DFT results

According to PBEsol, NaLiMnIBr3 in P1 (remark: doubtful: the cell and its end members may not have kept one structure) has an energy of mixing from NaLiMnI4 and NaLiMnBr4 in the I-4 structure of -1.109 meV/atom.
According to PBEsol, neutral interstitial hydrogen in monoclinic In3GaN2As2 in Cm (48-atom supercell, elemental reference states) has a formation energy of 0.0 eV.